Relaxed structures from a DFT study of the gas-phase abstraction Sc(Me-amd)3 + OH → Sc(CH3NC(CH3)NCH2)(Me-amd)2 + H2O; Me-amd: N,N'-dimethylacetamidinate

They can include metastable forms and fragments. Learned potentials proposed many of the starting structures.

The products' complex (12 C, 28 H, 6 N, 1 O and 1 Sc atoms, doublet), relaxed in ωB97X-D3(BJ):
48
pbc="F F F"
Sc -0.106 -0.215 -0.461
C 1.583 1.553 1.985
H 1.317 2.62 2.114
H 2.479 1.52 1.346
H 1.877 1.165 2.979
N 0.536 0.779 1.366
C -0.657 0.628 1.948
C -0.972 1.262 3.282
H -0.253 0.919 4.042
H -1.986 1.026 3.626
H -0.868 2.356 3.21
N -1.507 -0.098 1.249
C -2.864 -0.35 1.663
H -2.927 -0.898 2.623
H -3.354 -0.975 0.901
H -3.467 0.572 1.764
C 0.508 -0.084 -3.793
H 1.303 -0.832 -3.743
H -0.914 -1.902 -2.393
H 0.202 0.317 -4.764
N 0.065 0.429 -2.629
C -0.874 1.379 -2.495
C -1.486 2.074 -3.681
H -2.045 1.347 -4.294
H -2.17 2.878 -3.383
H -0.696 2.497 -4.322
N -1.202 1.57 -1.226
C -2.205 2.518 -0.811
H -2.266 2.507 0.287
H -1.967 3.553 -1.12
H -3.212 2.274 -1.199
C 3.144 -0.591 -1.221
H 2.986 0.092 -2.069
H 3.837 -1.383 -1.561
H 3.655 -0.019 -0.423
N 1.86 -1.12 -0.814
C 1.726 -1.893 0.253
C 2.866 -2.241 1.179
H 2.893 -1.501 1.996
H 2.728 -3.233 1.629
H 3.833 -2.214 0.661
N 0.467 -2.247 0.503
C 0.115 -2.81 1.79
H 0.385 -2.145 2.632
H -0.975 -2.951 1.828
H 0.585 -3.794 1.97
O -1.284 -1.887 -1.497
H -0.695 -2.453 -0.931

The reactants' complex (12 C, 28 H, 6 N, 1 O and 1 Sc atoms, doublet), relaxed in ωB97X-D3(BJ):
48
pbc="F F F"
Sc 0.318 0.045 -0.663
C -0.443 3.4 -0.175
H -1.455 3.831 -0.03
H -0.181 3.541 -1.235
H 0.258 4.017 0.422
N -0.375 1.997 0.136
C -0.586 1.538 1.363
C -0.929 2.465 2.509
H -1.233 1.921 3.412
H -0.053 3.087 2.756
H -1.739 3.151 2.219
N -0.44 0.228 1.484
C -0.554 -0.443 2.755
H -1.563 -0.364 3.206
H 0.172 -0.08 3.51
H -0.355 -1.516 2.61
C 2.909 1.809 0.549
H 4.015 1.798 0.564
H 2.6 2.679 -0.049
H 2.561 1.988 1.585
N 2.343 0.618 -0.037
C 2.512 -0.572 0.521
C 3.392 -0.797 1.729
H 3.827 -1.806 1.726
H 4.204 -0.061 1.781
H 2.781 -0.695 2.642
N 1.761 -1.531 -0.011
C 1.7 -2.836 0.606
H 1.536 -2.805 1.7
H 0.855 -3.397 0.177
H 2.613 -3.436 0.426
C -0.418 -2.999 -2.413
H -0.489 -2.79 -3.494
H -1.053 -3.877 -2.193
H 0.624 -3.237 -2.165
N -0.829 -1.86 -1.638
C -1.984 -1.238 -1.885
C -2.98 -1.708 -2.91
H -2.61 -1.44 -3.913
H -3.964 -1.243 -2.773
H -3.098 -2.8 -2.873
N -2.049 -0.127 -1.174
C -3.098 0.843 -1.276
H -3.211 1.332 -0.298
H -2.764 1.621 -1.985
H -4.066 0.439 -1.613
O 0.383 0.441 -2.604
H 1.156 0.87 -2.98
